compound  symmetry  case  functional  remark  Zr-91 spin-dipolar hyperfine constant A_dip (A∥ = A_iso + 2A_dip) [MHz]
monoclinic ZrO₂  -  N–Cl defect pair (N_{O}–Cl_{O}), charge +1, spin 1/2, on the O site with 3 Zr at a mean 2.09 Å and the O site with 3 Zr at a mean 2.09 Å, about C1 symmetry, nucleus: Zr with 6 O at 2.06 to 2.30 Å and 1 N at 2.16 Å, 2.16 Å from the atom with the most spin  r2SCAN on HSE06 geometries  this charge is never the stable one; the isotropic part lacks core polarization; in a test radical the isotropic part was over 25% off the all-electron value  -1.72
HfZrO4  Pc  F on O's site next to F on O's site, polar orthorhombic phase, Hf and Zr in alternate (001) planes, charge +1, spin 1/2, on the O site with 1 Hf and 2 Zr at a mean 2.11 Å and the O site with 2 Hf and 1 Zr at a mean 2.11 Å, about C1 symmetry, nucleus: Zr with 7 O at 2.06 to 2.26 Å, 3.42 Å from the atom with the most spin  PBEsol on HSE06 geometries  hardly checked against measurements for such a metal; this charge is never the stable one; the orbital term is left out, and may be large; the isotropic part lacks core polarization  1.71
ZrSiO4  I41/amd  F on O's site next to a vacancy of O, charge 0, spin 1/2, about Cs symmetry, nucleus: Zr with 7 O at 2.10 to 2.29 Å, 3.01 Å from the atom with the most spin  PBEsol on HSE06 geometries  hardly checked against measurements for such a metal; this charge is never the stable one; the orbital term is left out, and may be large; the isotropic part lacks core polarization  -3.77